{"formula": "sapphire (aluminum oxide)", "case": "C–O defect pair (C_Al–O_i), net charge -1 e", "xc": "DFT (r2SCAN)", "remark": "such values missed their lab check, which had only other elements", "initial-state Al 2p core-level binding energy shift relative to the pristine crystal for an atom 3.2 Å from the defect center (higher value of 2 inequivalent site types at that distance) [eV]": 0.12}